According to r²SCAN+rVV10, a (110)-oriented monoclinic AcVO4 surface [P21/c, No. 14] has a specific surface energy of 0.72 J m⁻².